Computed values

* monoclinic CrSn(SO$_4$)$_2$ (C2/m, #12): r²SCAN+U net magnetic moment 0.00 μB/atom
* Y6Ag2C (P21/c): r²SCAN states at the Fermi level 1.02 per eV per atom